Calculated properties

We ran r²SCAN on CoSi2 (Fm-3m) (fluorite structure, uniaxial compression along [111], other stress components relaxed) and found that its lowest normal-mode frequency of a small supercell at 4% compression strain (center-of-mass translations omitted, negative for an unstable mode) is 2.67 THz and its lowest normal-mode frequency of a small supercell at 6% compression strain (center-of-mass translations omitted, negative for an unstable mode) is 1.30 THz.
We ran LAK on r2SCAN geometries on a Zn atom (bonded to 4 O; 3.91 Å from the defect) at an O vacancy (charge 0; the missing O was bonded to 1 In, 1 Ga and 1 Zn; nearest metals Zn at 1.5 Å, Ga at 1.6 Å, In at 2.5 Å, Ga at 3.1 Å and Ga at 3.1 Å) in amorphous In-Ga-Zn oxide (In:Ga:Zn = 1:3:2) (remark: such values missed their lab check; a learned potential made the glass) and found that its electric quadrupole interaction constant C_Q(⁶⁷Zn) is 16.8 MHz.
When the reaction O-H* + Ru(acac)3 → O-Ru(acac)2* + Hacac (Ru(acac)3 = tris(acetylacetonato)ruthenium) at a full inhibitor layer of acetic acid (bound by AcOH + OH* → C2H3O2* + H2O; 0.7 per nm²) on methylated amorphous SiO2 (a model of SiOCH), with 2.8 Si-CH3 and 1.4 OH per nm² (1.45 nm² cell, gas at 10 Pa) is calculated with transition-state theory on optB88-vdW//r2SCAN+rVV10 (remark: not checked against measurements; one patch of a glass that a learned potential made; the slab may have a lower form; with estimated vibrations), the log10 of the rate constant of the reverse reaction in s⁻¹ at 250 °C is 2.1, the Ea for desorption of the gaseous product (Arrhenius, 250 °C) is 1.39 eV, the log10 of the rate coefficient for desorption of the gaseous product in s⁻¹ at 250 °C is 4.4 and the base-10 logarithm of the reactive sticking coefficient, 250 °C is -18.9.
We ran ωB97M-V//ωB97X-D3(BJ) on the breakup of the free P(NH2)⁺ cation into a neutral P atom and the fragment ion NH2⁺ (remark: not checked against measurements) and found that its E_diss at 0 K is 6.96 eV.
When HCOOH(ads) → COOH(ads) + H(ads) on Mo(110) at a CH2CHCH2 precoverage of 2.7 nm⁻² (supercell area of 1.12 nm²) is calculated with optB88-vdW//rev-vdW-DF2 (remark: the same calculation in rev-vdW-DF2 missed its lab check on clean surfaces' barriers; any barrier to entering the layer is left out), the TS energy vs. gas-phase reactant is -1.13 eV.
We ran r²SCAN on the point defect Br_O in monoclinic HfO2 (P2_1/c) (charge +1, on the O site with 3 Hf at 2.04 to 2.14 Å, atom: Hf with 6 O at 2.03 to 2.23 Å and 1 Br at 2.69 Å, 2.7 Å from the defect) and found that its net Bader charge on Hf in the ground state is 2.60 e and its change in Hf Bader charge relative to the perfect crystal is -0.05 e.
When an O atom (bonded to 1 Ga and 2 Zn; 2.93 Å from the defect) at an O vacancy holding one H (charge +1; as H on metal; the missing O was bonded to 2 In and 1 Ga; nearest metals Ga at 2.0 Å, In at 2.1 Å, In at 2.7 Å, Ga at 3.0 Å and Zn at 3.3 Å) in amorphous InGaZnO4 with a low mass density of 5.53 g cm⁻³ is calculated with r²SCAN (remark: not checked against measurements; a learned potential made the glass; without the cell's charged background, about 0.2 eV higher per unit of positive charge; with the core hole its sign may differ), the initial-state O 1s binding energy relative to the average for oxygen in the defect-free film is 0.08 eV and the ΔEB(O 1s, initial state) with respect to the same site in the defect-free cell is 0.20 eV.
When the gas-phase dipolar dissociation e⁻ + SiF → Si⁺ + F⁻ + e⁻ is calculated with ωB97M-V//ωB97X-D3(BJ) (remark: not checked against measurements), the thermodynamic threshold (T = 0 K) is 10.69 eV.
When butyl(dimethylamino)dimethylsilane adsorbed on a-Al2O3 (7.2 OH/nm²) (surface cell area 2.22 nm²) is calculated with transition-state theory on rev-vdW-DF2//r2SCAN+rVV10 (remark: not checked against measurements; one patch of a glass that a learned potential made; the slab has a lower form), the Arrhenius E_des for intact molecular desorption at 250 °C is 1.09 eV, the log10(k_des/s⁻¹) for molecular desorption at 150 °C is 8.0, the log10(k_des/s⁻¹) for molecular desorption at 250 °C is 10.5 and the log10(k_des/s⁻¹) for molecular desorption at 350 °C is 12.1.
When the reaction RuH2(PF3)4(g) + 1/2 O2(g) → Ru(s) + 4 PF3(g) + H2O(g) is calculated with CCSD(T) with measured sublimation enthalpies, the ΔHr at 298 K is -0.24 eV.
When dissociation of adsorbed SiHBr into SiH* and Br* on Si-terminated t-MoSi2(112) (tetragonal) is calculated with harmonic transition-state theory on r2SCAN+rVV10//rev-vdW-DF2 (remark: the same calculation in rev-vdW-DF2 missed its lab check on barriers; the surface itself rearranges), the log10 kb (s⁻¹ per site, unit coverages) at 300 °C is 6.7.
We ran r²SCAN on a Ga atom (bonded to 5 O at 1.84 to 2.25 Å) in amorphous Ga-Zn oxide (Ga:Zn = 5:1) (defect-free, quenched sample 1) (remark: such values missed their lab check; a learned potential made the glass) and found that its ⁷¹Ga quadrupolar coupling constant C_Q is 17.0 MHz and its asymmetry parameter of the nuclear quadrupole interaction is 0.36.
When the reaction C (second layer) + Si (top layer) → C (top layer) + Si (second layer) (direct exchange between the top two layers; the two bonded atoms swap places directly, with no adatom or vacancy to help) on clean Si(001)-(2×1) surface (2.36 nm² supercell) is calculated with r2SCAN+rVV10 (remark: a bare dimer is flat rather than buckled in some state), the zero-point vibrational energy (ZPVE) correction to the reaction energy is 0.04 eV.
When the point defect H_i in TiSi2 (Cmcm) (H absorbed from H2 gas into its preferred site, coordinated to 2 Si and 2 Ti) is calculated with r²SCAN (remark: not checked against measurements), the dissolution energy neglecting zero-point vibrations is 1.13 eV and the solution energy E_sol including zero-point energy is 1.19 eV.
We ran HSE06 on r2SCAN+rVV10 geometries on the non-polar Pbcn phase of Hf0.5Zr0.5O2 with 6.25% of the cations replaced by C (zero external stress, random alloy modelled by one Hf15Zr15C2O64 SQS) (remark: not checked against measurements) and found that its highest occupied level relative to that of the polar Pca2_1 phase, aligned at the anions is -0.06 eV and its conduction band edge relative to that of the polar Pca21 phase, with levels aligned at the anions is 0.29 eV.
When the gas-phase dissociative ionization e⁻ + Cu(thd) → Cu⁺ + thd + 2 e⁻ (thd: 2,2,6,6-tetramethyl-3,5-heptanedionato) is calculated with PBE0-D3(BJ)//ωB97X-D3(BJ) (remark: not checked against measurements), the thermodynamic threshold (T = 0 K) is 11.27 eV.